1. zinc oxide ZnO in No. 216, (110) face, 4.9 Å slab: PBE E_surf 0.91 J m-2
2. MnP-type NiSi(001) surface in No. 62, 13.8 Å slab: PBEsol E_surf 2.15 J m-2